Simulation summary

crystal & space group & system & functional & remark & ratio of step energies (this one's per length to that of the step along [011]) & step formation energy per length (extrapolated to an isolated step from terraces 5.2 to 12.1 Å wide) [meV/Å] \\
\hline
Ni & Fm$\bar{3}$m & [010] step on the (100) surface, not reconstructed, height of one monolayer & RPBE on rescaled PBEsol geometries & the same calculation in r2SCAN+rVV10 missed its lab check & 1.37 & 88.4 \\